Simulation summary

r2SCAN+rVV10 predicts that tetragonal Bi1 Mg1 Se3 Y3 (#123) has a heat of formation of -1.59 eV atom⁻¹.

HSE06+D3 predicts that rhombohedral Br1 Cd1 Cl1 (#160) has a heat of formation of -1.14 eV atom⁻¹.